DFT results

Within GGA-PBEsol, the neutral Te vacancy (site 2 of 7) in Zn3Hg3CdTe7 (space group No. 160) (42-atom supercell, referenced to the pure elements) is found to have a formation energy of 1.69 eV.